r2SCAN meta-GGA gives a (0001)-oriented ZnGa3Ge2As3Te surface (space group P-3m1, No. 164) an electron work function of 6.04 eV.

r2SCAN meta-GGA predicts that the (112) surface of TaGaAl2 (space group I-4m2) has an electron work function of 4.34 eV.

r2SCAN meta-GGA gives the (10-12) surface of Ti2SiC (space group P63/mmc) an electron work function of 3.33 eV.

r2SCAN meta-GGA predicts that a (01-12)-oriented Ti4Mn2CoSn surface (space group R-3m, No. 166) has an electron work function of 3.28 eV.